CuAsTe (space group Pmn2_1) was studied in PBEsol+DMFT, where its maximum PM-phase persistent d-shell moment equals 0.004 μB, its largest instantaneous d-electron local moment equals 0.434 μB and its QP mass enhancement equals 1.003. Within PBEsol+DMFT, HfNbAs (space group P4/nmm) is found to have a maximum PM-phase persistent d-shell moment of 0.039 μB, a largest instantaneous d-electron local moment of 1.697 μB and a QP mass enhancement of 1.043.